{"formula": "CsGdZnSe3", "sg": "Cmcm", "xc": "DFT (PBE)", "density [g/cm³]": 5.15, "energy above competing phases [meV/atom]": -35, "cohesive energy [eV/atom]": 3.66, "observed": "density 5.439 g/cm³ (orthorhombic, 153 K, X-ray density)"}